{"formula": "pyrite-type CuTe₂", "case": "r2SCAN-optimized geometry", "xc": "r²SCAN + Boltzmann transport with a constant mean free path", "remark": "not checked against measurements", "orbital contribution to the transverse MR ratio (3-axis avg., B·λ = 100 T·nm) [%]": 1.7, "orbital contribution to the transverse MR ratio (3-axis avg., B·λ = 1000 T·nm) [%]": 48, "longitudinal orbital magnetoresistance Δρ/ρ at Bℓ = 100 T nm, averaged over three axes [%]": 0.88, "longitudinal orbital magnetoresistance Δρ/ρ at Bℓ = 1000 T nm, averaged over three axes [%]": 11}